DFT results

## rhombohedral F6 Fr1 Pt1 (space group R-3m, rhombohedral), -1% biaxial strain in the (0001) plane
DFT (PBEsol) results
softest optical mode frequency at q = 0 (negative if unstable): 40.30 cm⁻¹